Computed values

[r²SCAN] LiRh₃ (space group Imm2): mean Bader basin volume (Li) = 3.0 Å³, mean Bader basin volume (Rh) = 16.6 Å³
[r²SCAN] Mn₅Co₆Ru (space group Cmmm): mean Bader basin volume (Mn) = 10.7 Å³, mean Bader basin volume (Co) = 12.3 Å³, mean Bader basin volume (Ru) = 15.2 Å³
[r²SCAN] Ni₂ZnAl (space group P4/mmm): mean Bader basin volume (Ni) = 14.9 Å³, mean Bader basin volume (Zn) = 11.4 Å³, mean Bader basin volume (Al) = 5.5 Å³
[r²SCAN] Th₂Pd (space group I4/mcm): mean Bader basin volume (Th) = 28.4 Å³, mean Bader basin volume (Pd) = 23.0 Å³
[r2SCAN+U] Sr2MnPtO6 (space group I4/m): mean Bader basin volume (Sr) = 15.1 Å³, mean Bader basin volume (Mn) = 6.9 Å³, mean Bader basin volume (Pt) = 11.9 Å³, mean Bader basin volume (O) = 11.6 Å³
[r²SCAN] InP3 (space group R-3m): mean Bader basin volume (In) = 18.9 Å³, mean Bader basin volume (P) = 20.9 Å³
[r²SCAN] YMg₂Sn₃ (space group Cmmm): mean Bader basin volume (Y) = 17.5 Å³, mean Bader basin volume (Mg) = 8.2 Å³, mean Bader basin volume (Sn) = 37.2 Å³
[r²SCAN] Mg₂Cu₆As₅ (space group I4/mmm): mean Bader basin volume (Mg) = 7.1 Å³, mean Bader basin volume (Cu) = 13.1 Å³, mean Bader basin volume (As) = 24.2 Å³
[r²SCAN] LaIr₁₂B₆ (space group R-3m): mean Bader basin volume (La) = 20.3 Å³, mean Bader basin volume (Ir) = 15.6 Å³, mean Bader basin volume (B) = 6.5 Å³
[r²SCAN] Sc5NiGa4 (space group P4/mmm): mean Bader basin volume (Sc) = 11.9 Å³, mean Bader basin volume (Ni) = 21.7 Å³, mean Bader basin volume (Ga) = 24.8 Å³
[r²SCAN] Ca₂TaPt₄Ge₃ (space group P-4m2): mean Bader basin volume (Ca) = 13.2 Å³, mean Bader basin volume (Ta) = 15.6 Å³, mean Bader basin volume (Pt) = 24.1 Å³, mean Bader basin volume (Ge) = 16.6 Å³
[r²SCAN] V₂WAl (space group P4/mmm): mean Bader basin volume (V) = 11.7 Å³, mean Bader basin volume (W) = 21.7 Å³, mean Bader basin volume (Al) = 12.4 Å³
[r²SCAN] Ba₃IrIn₃ (space group C2/m): mean Bader basin volume (Ba) = 31.9 Å³, mean Bader basin volume (Ir) = 31.5 Å³, mean Bader basin volume (In) = 38.1 Å³
[r²SCAN] LaPtCuSn2 (space group I-4m2): mean Bader basin volume (La) = 23.8 Å³, mean Bader basin volume (Pt) = 25.4 Å³, mean Bader basin volume (Cu) = 16.5 Å³, mean Bader basin volume (Sn) = 23.5 Å³
[r²SCAN] TaPdAu4 (space group C2/m): mean Bader basin volume (Ta) = 13.4 Å³, mean Bader basin volume (Pd) = 15.5 Å³, mean Bader basin volume (Au) = 18.0 Å³
[r2SCAN+rVV10] IrV₂Se₆ (space group P-1): mean Bader basin volume (Ir) = 16.5 Å³, mean Bader basin volume (V) = 9.6 Å³, mean Bader basin volume (Se) = 25.3 Å³